Computed values

## Sc13Si14W [C2, #5]
HSE results
near-Fermi-level density of states (DOS, window half-width ≈ 0.4 eV): 0.390 states/eV per atom

## Ge4HfPd4Zr3 [Pm, #6]
r²SCAN results
bulk modulus B0: 162 GPa

## Zr4Ni3PdBi4 [Fmm2]
vdW-DF2 results
near-Fermi-level density of states (DOS, window half-width ≈ 0.4 eV): 0.726 states/eV per atom

## BaO4W [C2/c, #15], arsenic substituting for tungsten, 1 in 4
GGA-PBEsol results
total spin magnetic moment of the cell: 1 μ_B
highest spin magnetic moment among all atomic sites: 0.184 μ_B

## Hf3In4N8Zr [I4mm, #107]
BEEF-vdW results
remark: doubtful: it includes the strain energy of another functional's geometry
enthalpy of formation: -0.6 eV atom⁻¹

## La3Sn2Zn2 (010) surface [Immm, #71], 9.0 Å film
HSE results
near-Fermi-level density of states (DOS, window half-width ≈ 0.2 eV): 0.724 states/eV per atom

## Ti10VSb5 [C2], neutral Sb vacancy (next to 10 Ti), 32-atom cell, from the pure elements
LDA results
remark: doubtful: it includes the strain energy of another functional's geometry
E_f: 4.4 eV

## MAX-phase CGaMo2, platinum substituting for molybdenum, 1 in 16
GGA-PBEsol results
near-Fermi-level density of states (DOS, window half-width ≈ 0.4 eV): 0.555 states/eV per atom